Task: estimate the r2SCAN meta-GGA result for a sheet of Hf2Zr2P4I3Cl (remark: doubtful: it includes the strain energy of another functional's geometry).
Answer: energy of mixing from HfZrP2Cl2 and HfZrP2I2 as such sheets 3.359 meV/atom